Calculated properties

| compound | case | functional | remark | result |
|---|---|---|---|---|
| C₂H₆* → 2 CH₃* on Al-terminated RuAl(100) | - | r2SCAN+rVV10//rev-vdW-DF2 | not checked against measurements | reaction energy for separately adsorbed reactants and products -0.14 eV |
| Mo (110), bare | reaction ZnEt2 → ZnC2H5* + C2H5* (ZnEt2 = diethylzinc), lateral cell area: 1.12 nm² | optB88-vdW//r2SCAN+rVV10 | not checked against measurements | E(adsorbed products) − E(separated reactants) -2.35 eV |